First-principles data

With r2SCAN on HSE06 geometries, we obtain for a Sc–Hf defect pair (Sc_Al–Hf_Al) in AlN (aluminium nitride) (defect charge 0, electron spin 1/2, point symmetry ~C1) a total spin-up minus spin-down population of the Al atoms of 0.16 electrons, a total spin-up minus spin-down population of the Hf atoms of 0.27 electrons, a total spin-up minus spin-down population of the N atoms of 0.27 electrons and a total spin-up minus spin-down population of the Sc atoms of 0.30 electrons.
Calculations on C on Al's site next to Ca on Al's site in α-Al2O3 in R-3c (charge -3, spin 1/2, about C1 symmetry) with DFT-HSE06 yield a total spin-up minus spin-down population of the Al atoms of 0.04 electrons, a total spin-up minus spin-down population of the C atoms of 0.74 electrons, a total spin-up minus spin-down population of the Ca atoms of 0.00 electrons and a total spin-up minus spin-down population of the O atoms of 0.22 electrons.